Calculated properties

fluorinated alpha-Al2O3(0001), 15.3 F/nm², reaction Al* + 3 F* + 2 H2O(g) → Al vacancy + AlF(OH)2(g) + 2 HF(g) at a top Al atom (originally bonded to 3 O and 3 F), lateral cell area of 1.37 nm²
functional: ωB97M-V//r2SCAN+rVV10
remark: r2SCAN+rVV10 missed its lab check on which materials etch
ΔE_overall per atom removed: 5.57 eV

chlorinated m-HfO2(-111) with 9.2 Cl/nm², reaction Hf* + 4 Cl* + 2 HNMe2(g) → Hf vacancy + HfCl2(NMe2)2(g) + 2 HCl(g) at a top Hf atom (originally bonded to 4 O and 3 Cl), lateral cell area of 1.31 nm²
functional: HSE06-D3(BJ)//r2SCAN+rVV10
remark: r2SCAN+rVV10 missed its lab check on which materials etch; includes the strain of a crowded layer; may include a rearrangement of the surface
ΔE_overall per atom removed: 3.52 eV

defective α-AlF3(01-12) surface with one AlF3 added as an ad-unit, reaction Al* + 3 F* + 2 Al(CH3)3(g) → 3 AlF(CH3)2(g) at the added Al atom (originally bonded to 5 F), lateral cell area of 1.92 nm²
functional: ωB97M-V//r2SCAN+rVV10
remark: r2SCAN+rVV10 missed its lab check on which materials etch
ΔE_overall per atom removed: 2.76 eV

LaF3(0001) slab, reaction La* + 3 F* + 2 pyridine(g) → La vacancy + LaF3(py)2(g) (py = pyridine) at a top La atom (originally bonded to 9 F), lateral cell area of 1.33 nm²
functional: ωB97M-V//r2SCAN+rVV10
remark: not checked against measurements
ΔE_overall per atom removed: 4.48 eV